Simulation summary

[r²SCAN] AlPO₄-31 (02-21) surface in R-3, outermost layer a half layer of O, subsurface O, a half layer of O and O, from the bulk band edges: ionization potential = 9.5 eV